Calculated properties

Task: estimate the harmonic transition-state theory on r2SCAN+rVV10//rev-vdW-DF2 result for the dissociation of adsorbed SiH3Cl into adsorbed SiH2Cl and H on the Si-terminated C54-TiSi2(111) surface precovered with 10.3 CH3/nm² (supercell area of 1.36 nm²) (remark: the same calculation in rev-vdW-DF2 missed its lab check on clean surfaces' barriers; the layer has a lower arrangement that the search missed; the surface itself rearranges; counts from the reactant's rearranged layer; the top may be too high, as its layer is in a higher form than the reactant's; may include a further rebuilding of the surface; the barrier may be too low, as DFT didn't follow the whole path).
Answer: log10 γ (reaction probability per gas-phase collision with the surface, no blocking by the layer, 300 °C) -19.1

Task: estimate the transition-state theory on HSE06-D3(BJ)//r2SCAN+rVV10 result for the ligand transfer Cl* + Zn(C2H5)2 → C2H5* + ZnCl(C2H5), which hands C2H5 to a top Ga atom (originally bonded to 3 N and 2 Cl) on GaN(0001) with 3 Cl per 4 outermost Ga atoms (1.05 nm² supercell) (remark: r2SCAN+rVV10 missed its lab check on barriers; the polar slab has an unscreened field).
Answer: log10(k/s⁻¹) from the start of the reaction path at 150 °C 0.8, log10(k/s⁻¹) from the start of the reaction path at 250 °C 2.7 and log10(k/s⁻¹) from the start of the reaction path at 350 °C 4.0

Task: estimate the HSE06 on r2SCAN+rVV10 geometries result for antipolar orthorhombic (Pbca) ZrO2 with In on 6.25% of the cation sites and compensating vacancies on 1.56% of the O sites (clamped to the polar phase's (001) plane at +2% biaxial strain, in its own lowest orientation, one quasi-random Zr30In2O63 cell) (remark: not checked against measurements).
Answer: highest occupied electronic level measured from that of the polar Pca2_1 film, with energies lined up at the anions -0.08 eV and conduction band edge relative to that of the polar Pca21 film, with levels aligned at the anions -0.07 eV

Q: What does LAK ΔSCF on r2SCAN geometries give for an O atom (neighbours Ga at 1.84 Å (which has 4 O), In at 2.03 Å (6 O), In at 2.08 Å (5 O); 2.5 Å from the defect) at interstitial H (charge -1; as H on metal; nearest metals In at 1.8 Å, In at 2.2 Å, In at 2.5 Å, Ga at 3.0 Å and Ga at 3.2 Å) in amorphous In-Ga mixed oxide with a molar In-to-Ga ratio of 1:1 (remark: not checked against measurements; a learned potential made the glass; usually not the lowest form at this charge; without the cell's charged background, about 0.2 eV higher per unit of positive charge)?
A: The O 1s XPS binding energy shift vs. the mean over O atoms in the defect-free film is 0.08 eV.